- (2×1)-reconstructed Si(100) surface with each dimer atom capped by one Cl, surface Si atom (bonded to 3 Si, and to N of the adsorbate; 1.9 Å below the adsorbate-free surface's top heavy atom) beside reacted tBuNH2 (bonded to the surface, from which Cl came loose), coverage 0.85 × 10¹⁴ cm⁻²: HSE06 ΔSCF on r2SCAN+rVV10 geometries (remark: other products may be lower) binding energy E_b of the silicon 2p3/2 level with respect to the vacuum level of the surface without adsorbates (calibrated to one measured line) 106.19 eV, Si 2p3/2 core-level shift with respect to the substrate line 1.12 eV